Computed values

Compound	Case	Method	Remark	Result
clean (110) surface of molybdenum	inhibitor layer of (dimethylamino)dimethyl(octyl)silane (bound by SiMe2(nOct)(NMe2) → SiC12H28N* + ½ H2), 1.54 nm² cell	r2SCAN+rVV10	this method missed its lab check on layers' densities and losses	saturated surface coverage, with filling stopped when sites run out or the energy gain per further molecule is more than 1.7 eV below that of the first 2.6 molecules per nm²
(101) surface of α-cristobalite SiO<sub>2</sub> with an areal chlorine density of 4.9 nm⁻²	inhibitor layer of aniline (bound by aniline + Cl* → C6H6N* + HCl), 1.63 nm² cell	rev-vdW-DF2//r2SCAN+rVV10	r2SCAN+rVV10 missed its lab check on layers' densities and losses; this layer may not form	saturated surface coverage, with filling stopped when sites run out or the energy gain per further molecule is more than 0.5 eV below that of the first 4.9 molecules per nm²
clean (0001) surface of cobalt	inhibitor layer of butylphosphonic acid (bound by BuPO3H2 → PC4H10O3* + ½ H2), 1.47 nm² cell	RPBE//r2SCAN+rVV10	r2SCAN+rVV10 missed its lab check on layers' densities and losses	saturated surface coverage, with filling stopped when sites run out or the energy gain per further molecule is more than 1.4 eV below that of the first 4.8 molecules per nm²
TiN(111), with a full layer of O in the places of the next N, and H on one O in three	inhibitor layer of butylphosphonic acid (bound by BuPO3H2 → BuPO3H2*), 1.62 nm² cell	rev-vdW-DF2//r2SCAN+rVV10	r2SCAN+rVV10 missed its lab check on layers' densities and losses	saturated surface coverage, with filling stopped when sites run out or the energy gain per further molecule is more than 0.5 eV below that of the first 4.9 molecules per nm²
clean (110) surface of tungsten	inhibitor layer of trimethylamine (bound by NMe3 → C3H8N* + ½ H2), 1.48 nm² cell	optB88-vdW//r2SCAN+rVV10	r2SCAN+rVV10 missed its lab check on layers' densities and losses; its electronic state is in doubt	saturated surface coverage, with filling stopped when sites run out or the energy gain per further molecule is more than 1.2 eV below that of the first 3.4 molecules per nm²
non-crystalline HfO<sub>2</sub> with 6.7 surface OH groups per square nanometer	inhibitor layer of 1,2,4-triazole (bound by triazole + OH* → C2H2N3* + H2O), 1.19 nm² cell	HSE06-D3(BJ)//r2SCAN+rVV10	r2SCAN+rVV10 missed its lab check on layers' densities and losses; one patch of a glass that a learned potential made	saturated surface coverage, with filling stopped when sites run out or the energy gain per further molecule is more than 0.8 eV below that of the first 4.2 molecules per nm²
bare Ru(0001)	inhibitor layer of butanoic acid (bound by nPrCOOH → C4H7O2* + ½ H2), 1.57 nm² cell	optB88-vdW//r2SCAN+rVV10	r2SCAN+rVV10 missed its lab check on layers' densities and losses	saturated surface coverage, with filling stopped when sites run out or the energy gain per further molecule is more than 1.3 eV below that of the first 6.3 molecules per nm²
non-crystalline Al<sub>2</sub>O<sub>3</sub> with 7.2 surface OH groups per square nanometer	inhibitor layer of ethanethiol (bound by EtSH + OH* → C2H5S* + H2O), 1.11 nm² cell	HSE06-D3(BJ)//r2SCAN+rVV10	r2SCAN+rVV10 missed its lab check on layers' densities and losses; one patch of a glass that a learned potential made; the full layer is unfavourable at 200 °C and 100 Pa; the slab has a lower form	saturated surface coverage, with filling stopped when sites run out or the energy gain per further molecule is more than 0.5 eV below that of the first 5.4 molecules per nm²
clean (111) surface of copper	inhibitor layer of phenol (bound by phenol → C6H5O* + ½ H2), 1.48 nm² cell	optB88-vdW//r2SCAN+rVV10	r2SCAN+rVV10 missed its lab check on layers' densities and losses; the full layer is bonded otherwise than a lone molecule	saturated surface coverage, with filling stopped when sites run out or the energy gain per further molecule is more than 0.5 eV below that of the first 5.4 molecules per nm²
hydroxylated m-ZrO<sub>2</sub>(-111), bridging OH coverage 4.5 nm⁻²	inhibitor layer of bis(dimethylamino)dimethylsilane (bound by SiMe2(NMe2)2 + H* → SiC4H12N* + C2H7N), 1.33 nm² cell	HSE06-D3(BJ)//r2SCAN+rVV10	r2SCAN+rVV10 missed its lab check on layers' densities and losses	saturated surface coverage, with filling stopped when sites run out or the energy gain per further molecule is more than 0.5 eV below that of the first 2.3 molecules per nm²
amorphous Si<sub>3</sub>N<sub>4</sub> functionalized with fluorine at 4.3 atoms/nm² and NH at 4.3 groups/nm²	inhibitor layer of butanethiol (bound by BuSH → C4H9S* + H*, opening a bond of the surface), 1.16 nm² cell	ωB97M-V//r2SCAN+rVV10	r2SCAN+rVV10 missed its lab check on layers' densities and losses; one patch of a glass that a learned potential made; sensitive to the site; the slab has a lower form; this layer may not form	saturated surface coverage, with filling stopped when sites run out or the energy gain per further molecule is more than 1.1 eV below that of the first 1.7 molecules per nm²
hydroxylated (0001) face of hexagonal La<sub>2</sub>O<sub>3</sub> at an areal OH density of 10.0 nm⁻²	inhibitor layer of butanethiol (bound by BuSH + OH* → C4H9S* + H2O), 1.20 nm² cell	ωB97M-V//r2SCAN+rVV10	r2SCAN+rVV10 missed its lab check on layers' densities and losses; the slab has a lower form	saturated surface coverage, with filling stopped when sites run out or the energy gain per further molecule is more than 1.0 eV below that of the first 5.8 molecules per nm²
disordered RuO2 layer on Ru(0001), with 3.8 OH per nm² (a model of ruthenium's native oxide)	inhibitor layer of (dimethylamino)trimethylsilane (bound by SiMe3(NMe2) + H* → SiC3H9* + C2H7N), 1.57 nm² cell	rev-vdW-DF2//r2SCAN+rVV10	r2SCAN+rVV10 missed its lab check on layers' densities and losses; its electronic state is in doubt; one patch of a glass that a learned potential made	saturated surface coverage, with filling stopped when sites run out or the energy gain per further molecule is more than 0.7 eV below that of the first 2.5 molecules per nm²
Si(100)-(2×1), with one H on each dimer atom	inhibitor layer of 3-hexyne (bound by hexyne + H* → C6H11*), 1.18 nm² cell	HSE06-D3(BJ)//r2SCAN+rVV10	r2SCAN+rVV10 missed its lab check on layers' densities and losses; this layer may not form	saturated surface coverage, with filling stopped when sites run out or the energy gain per further molecule is more than 0.5 eV below that of the first 3.4 molecules per nm²
non-crystalline TiO<sub>2</sub> with 4.1 surface OH groups per square nanometer	inhibitor layer of 3-hexyne (bound by hexyne + H* → C6H11*), 1.46 nm² cell	r2SCAN+rVV10	this method missed its lab check on layers' densities and losses; one patch of a glass that a learned potential made; sensitive to the site	saturated surface coverage, with filling stopped when sites run out or the energy gain per further molecule is more than 0.7 eV below that of the first 2.7 molecules per nm²
clean (111) surface of platinum	inhibitor layer of (dimethylamino)trimethylsilane (bound by SiMe3(NMe2) → SiC5H14N* + ½ H2), 1.67 nm² cell	r2SCAN+rVV10	this method missed its lab check on layers' densities and losses	saturated surface coverage, with filling stopped when sites run out or the energy gain per further molecule is more than 0.8 eV below that of the first 1.8 molecules per nm²